With r²SCAN, we obtain for monoclinic Gd<sub>2</sub>Te<sub>4</sub>O<sub>11</sub> [C2/c] a net magnetization of 0.0 μ_B/atom.

Calculations on BaPt2In3 [P6/mmm] with r²SCAN yield an atomic volume of 24 Å³ per atom.

With r²SCAN, we obtain for the cubic La<sub>3</sub>Ga(110) surface [Pm-3m] a WF of 2.5 eV.

With r²SCAN, we obtain for orthorhombic Ir<sub>3</sub>Ag<sub>7</sub> [Cmmm] (remark: with most of the surface rearranged) a degree of elongation of the equilibrium particle shape of 1.047, a flatness of the equilibrium crystal shape of 1.04, a surface area fraction of the dominant form on the equilibrium crystal shape of 30 %, a surface energy weighted by Wulff facet area fractions of 1.17 J m⁻², an E<sub>f</sub> of a 5 nm nanoparticle of 0.549 eV per atom and a Wadell sphericity of the Wulff polyhedron of 0.96.

With r²SCAN, we obtain for tetragonal LuMn<sub>2</sub>Ga<sub>2</sub>C [P4/mmm] a calculated density of 8.24 g/cm³, an energy above the convex hull of competing phases of 37 meV atom⁻¹, a cohesive energy (E<sub>coh</sub>) of 4.37 eV per atom and a density of states at the Fermi energy of 0.33 per eV per atom.

Calculations on tetragonal YMg<sub>7</sub>Ni<sub>16</sub>O<sub>32</sub> [I-42m] with r²SCAN+U (remark: the magnetic order is undecided) yield a maximum local magnetic moment of 1.12 Bohr magnetons, a magnetization of 0.35 T, a magnitude of the spin polarization at the Fermi level of 100 % and an energy gain of the FM state over the most stable alternative spin configuration of 5 meV per magnetic atom.

Calculations on rhombohedral Ca<sub>8</sub>Pt<sub>7</sub>VF<sub>48</sub> [R-3] with r²SCAN0 yield an atomic volume of 15 Å³ per atom.

With r²SCAN, we obtain for Ca2Mn3O8 [C2/m] an O vacancy formation energy E<sub>vac</sub> at the surface of 2.13 eV.